According to MACE-MPA-0 (machine-learned potential), Zr5CN4 (space group C2/m) (biaxial ε_∥ = +3%, (001) plane) has a total energy per atom referenced to zero strain of 32.75 meV/atom and an average in-plane normal stress (+ tensile, − compressive) of 13.31 GPa.
According to DFT-LDA, Li7Mg (space group P-6m2) (+0.8% biaxial strain in the (0001) plane) (remark: doubtful: the k-mesh, or the interpolation on it, may be too coarse) has a total energy per atom referenced to zero strain of 0.228 meV/atom and an average in-plane normal stress (+ tensile, − compressive) of 0.320 GPa.
At the GFN1-xTB (tight binding) level, ordered GaP0.5As0.5 (space group Pm) (biaxial ε_∥ = +2.4%, (010) plane) shows a total energy per atom referenced to zero strain of 10.15 meV/atom and an average in-plane normal stress (+ tensile, − compressive) of 2.865 GPa.
At the MACE-MPA-0 (machine-learned potential) level, ordered Ba0.5Ca0.5MgZn (space group Amm2) (biaxial ε_∥ = +2%, (100) plane) shows a total energy per atom referenced to zero strain of 3.090 meV/atom and an average in-plane normal stress (+ tensile, − compressive) of 0.904 GPa.
According to CHGNet 0.3.0 (machine-learned potential), iron(II) selenide (space group P6_3/mmc) (under uniaxial strain of +0.75% in the [1-100] direction) has a total energy per atom referenced to zero strain of 0.236 meV/atom and a uniaxial tensile stress (negative in compression) of 0.825 GPa.
At the GGA-PBEsol level, VFeN2 (space group P-4m2) (uniaxial strain ∥ [100]: -3%, transverse dimensions constant) (remark: doubtful) shows a total energy per atom referenced to zero strain of 10.21 meV/atom.
According to MACE-MPA-0+D3(BJ) (machine-learned potential), In2PO5 (space group P-1) (biaxial ε_∥ = -1%, (001) plane) has a total energy per atom referenced to zero strain of 1.663 meV/atom and an average in-plane normal stress (+ tensile, − compressive) of -2.108 GPa.
At the PET-OMat-S (machine-learned potential) level, Al2NP (space group R-3m) (under uniaxial strain of +1.5% in the [1-100] direction) shows a total energy per atom referenced to zero strain of 0.681 meV/atom and a uniaxial tensile stress (negative in compression) of 0.641 GPa.
According to rigid-ion Morse (force field), ZrGe2SiO8 (space group Cmmm) (biaxial ε_∥ = +1.6%, (001) plane) has a total energy per atom referenced to zero strain of 7.835 meV/atom and an average in-plane normal stress (+ tensile, − compressive) of 7.586 GPa.
According to r²SCAN, ordered In0.5Ga0.5P (space group P3m1) (sheared by +5.4% between the [1-100] and [11-20] axes) has a total energy per atom referenced to zero strain of 8.806 meV/atom and a shear stress τ of 2.259 GPa.
According to DFT-LDA, Sr2TiSnO6 (space group I4/m) (uniaxial strain ∥ [001]: +1.5%, transverse dimensions constant) has a total energy per atom referenced to zero strain of 2.824 meV/atom and a uniaxial tensile stress (negative in compression) of 4.794 GPa.
According to GGA-PBEsol, ordered In0.5Ga0.5Te0.5Se0.5 (space group Ima2) (under uniaxial strain of +2% in the [100] direction) has a total energy per atom referenced to zero strain of 2.162 meV/atom and a uniaxial tensile stress (negative in compression) of 1.314 GPa.